Simulation summary

| Formula | Space group | System | Method | Remark | Lattice parameter c [Å] | experiment |
|---|---|---|---|---|---|---|
| Sn2ZnCdTe4 | P3m1 | 1 + 1 superlattice | r2SCAN+rVV10 | doubtful: two programs disagree under rev-vdW-DF2 | 17.08 | - |
| sudovikovite (PtSe₂) | - | - | r2SCAN+D3(BJ) | doubtful | 5.212 | a = 3.73, c = 5.07 Å (CdI2 type, X-ray diffraction) |
| BaNi₂Ga | R-3m | - | r²SCAN | doubtful | 16.45 | - |